{"formula": "chalcopyrite SnZnP2", "sg": "I-42d, tetragonal", "observed": "formation enthalpy = -86.6 kJ/mol", "xc": "HSEsol", "formation energy [eV/atom]": -0.25}